DFT results

P6/mmm LaGa2(0001) on P-3m1 ZrSe2(0001) | r²SCAN+rVV10 with HSE06 band edges (remark: this method failed a lab check: a barrier's change between two metals on one substrate) | electron barrier 0.14 eV | hole barrier 0.71 eV
NbN in contact with 6H-SiC(0001) | r²SCAN with HSE06 band edges (remark: this method failed its lab check) | electron barrier 1.24 eV | hole barrier 1.67 eV
Hf in contact with F-terminated diamond(001) | r²SCAN with HSE06 band edges (remark: this method failed its lab check) | electron barrier 0.90 eV | hole barrier 4.40 eV
RhTe in contact with Ge(110) | r²SCAN with HSE06 band edges (remark: this method failed its lab check) | electron barrier 0.59 eV | hole barrier 0.06 eV
Au(001) coating on Si-terminated La2SiO5(010) (X1 oxyorthosilicate type) | r²SCAN+rVV10 with HSE06 band edges | electron barrier 3.00 eV
VB2 in contact with 3C-SiC(001) | r²SCAN with HSE06 band edges (remark: this method failed its lab check) | electron barrier -0.09 eV | hole barrier 2.32 eV
C in place of Si at the interface of TiSi(111) on Si(001), 1.12×10¹⁴ per cm² | r²SCAN (remark: another sort of site lies lower; an idealized interface; this method failed its lab check) | electron barrier 0.39 eV | hole barrier 0.39 eV
MgAl2O4(110) contacted by FeCo(110) | r²SCAN+rVV10 with HSE06 band edges (remark: this method failed a lab check: a barrier's change between two metals on one substrate) | electron barrier 3.25 eV | hole barrier 4.02 eV
amorphous Ga0.8Sc0.2O1.5/4H-SiC insulator-semiconductor interface | r²SCAN with hybrid band edges (remark: a learned potential made the glass; this method failed a lab check: barrier for electrons) | electron barrier -0.609 eV
ZrRh3 in contact with AlN(000-1) | r²SCAN with HSE06 band edges (remark: this method failed its lab check) | electron barrier 2.38 eV | hole barrier 3.23 eV
ZnSnSb2(100) contacted by MnAl(001) | r²SCAN+rVV10 with HSE06 band edges (remark: this method failed a lab check: a barrier's change between two metals on one substrate) | electron barrier 0.56 eV | hole barrier -0.20 eV
monolayer PdSe2 contacted by Au(110) | r²SCAN+rVV10 with HSE06 band edges (remark: this method failed a lab check: a barrier's change between two contacts, against spectra) | electron barrier 0.826 eV | hole barrier 1.419 eV
SrSb2O6(10-12) contacted by YSi(001) | r²SCAN+rVV10 with HSE06 band edges (remark: this method failed a lab check: a barrier's change between two metals on one substrate) | electron barrier 0.22 eV | hole barrier 4.64 eV
Ba in contact with GaN(10-10) | r²SCAN with HSE06 band edges (remark: this method failed its lab check) | electron barrier 1.02 eV | hole barrier 2.13 eV
Zr3GeO8(101) contacted by WB2(0001) | r²SCAN+rVV10 with HSE06 band edges (remark: this method failed a lab check: a barrier's change between two metals on one substrate) | electron barrier 1.17 eV | hole barrier 4.55 eV
CaAl4O7(11-1) contacted by V2AlC(0001) | r²SCAN+rVV10 with HSE06 band edges (remark: this method failed a lab check: a barrier's change between two metals on one substrate) | electron barrier 1.80 eV | hole barrier 4.08 eV
monolayer MoSSe (S side down) contacted by VSe2 | r²SCAN+rVV10 with HSE06 band edges (remark: this method failed a lab check: a barrier's change between two contacts, against spectra) | electron barrier 0.767 eV | hole barrier 1.18 eV
Os in contact with InP(110) | r²SCAN with HSE06 band edges (remark: this method failed a lab check: a barrier's change between two contacts on one III–V crystal; this method failed a lab check: a barrier's change between two nitrides or other such compounds on Si or Ge) | electron barrier -0.13 eV | hole barrier 1.47 eV
Nb on AlAs(001) | r²SCAN with HSE06 band edges (remark: this method failed a lab check: a barrier's change between two contacts on one III–V crystal; this method failed a lab check: a barrier's change between two nitrides or other such compounds on Si or Ge) | electron barrier 0.88 eV | hole barrier 1.11 eV
BP(110) contacted by Cs(110) | r²SCAN+rVV10 with HSE06 band edges (remark: this method failed a lab check: a barrier's change between two metals on one substrate) | electron barrier 0.62 eV | hole barrier 1.33 eV
amorphous Ta0.9Ti0.1O2.45/GaN insulator-semiconductor interface | r²SCAN with hybrid band edges (remark: a learned potential made the glass; this method failed a lab check: barrier for electrons) | electron barrier 1.091 eV
HfAl3 on CdTe(001) | r²SCAN with HSE06 band edges (remark: this method failed its lab check) | electron barrier -0.23 eV | hole barrier 1.47 eV
Ge(001)/NiGe(001) heterointerface with Se atoms occupying Ge sites, 1.03 x 10^14 cm^-2 | HSE (remark: a nearly equal site gives another shift; the Fermi level reaches a band edge; an idealized interface; the same calculation in r2SCAN failed its lab check) | electron barrier 0.50 eV | hole barrier 0.24 eV
Cu3Au(111) on CaCO3(10−14) (calcite structure) | r²SCAN+rVV10 with HSE06 band edges | electron barrier 3.78 eV
Pm-3m SrMg(111) on Pa-3 MgTe2(100) | r²SCAN+rVV10 with HSE06 band edges (remark: this method failed a lab check: a barrier's change between two metals on one substrate) | electron barrier 0.69 eV | hole barrier 1.06 eV
MgLa in contact with ZnO(000-1) | r²SCAN with HSE06 band edges (remark: this method failed its lab check) | electron barrier 0.00 eV | hole barrier 2.50 eV
amorphous La0.9Hf0.1O1.55 on Si | r²SCAN with hybrid band edges (remark: a learned potential made the glass; this method failed its lab check) | electron barrier 1.825 eV | hole barrier 2.216 eV
monolayer PdSe2 contacted by Zn(0001) | r²SCAN+rVV10 with HSE06 band edges (remark: this method failed a lab check: a barrier's change between two contacts, against spectra) | electron barrier 0.756 eV | hole barrier 1.489 eV
Cu(111) coating on HfO2(100) (polar orthorhombic hafnia structure) | r²SCAN+rVV10 with HSE06 band edges | electron barrier 1.88 eV
ScNiGa2 in contact with Si(110) | r²SCAN with HSE06 band edges (remark: this method failed its lab check) | electron barrier 0.30 eV | hole barrier 0.82 eV
RhSi in contact with Si(110), with segregated Au | r²SCAN with HSE06 band edges (remark: this method failed its lab check) | electron barrier 0.73 eV | hole barrier 0.38 eV
Pd(001) coating on SnO2(100) (rutile type) | r²SCAN+rVV10 with HSE06 band edges | electron barrier 0.09 eV